Calculated properties

Q: What does r2SCAN+rVV10 give for Cu2Hg2Cd2In2SnS9 in P1?
A: The crystal density is 5.46 g cm⁻³, the signed distance to the hull of all other phases (positive above) is 52 meV atom⁻¹ and the atomization energy per atom is 3.25 eV/atom.

Q: What does HSE06 give for Mo3Si4As4Se2S6 in Cm?
A: The calculated bandgap is 1.6 eV.

Task: estimate the r2SCANh result for IrTaO4 in P21212.
Answer: static dielectric constant 91

Task: estimate the r2SCAN result for Co2AlSi2 in P-4c2.
Answer: crystal density 5.42 g cm⁻³, signed distance to the hull of all other phases (positive above) 253 meV atom⁻¹, atomization energy per atom 4.71 eV/atom and DOS at the Fermi level 0.29 per eV per atom

Task: estimate the PBEsol result for Ti2Nb2W3Si4N13 in P3m1.
Answer: magnetic moment per atom 0.0 μB/atom

Task: estimate the r2SCANh result for LiZnAlP2 in I212121.
Answer: static dielectric constant 11

Q: What does DD-RSH-CAM with spin-orbit coupling give for BeHfN2 in P3m1?
A: The calculated bandgap is 3.3 eV.

Task: estimate the r2SCAN result for GeBrF (010) in Pna21.
Answer: ionization potential (IP) 6.9 eV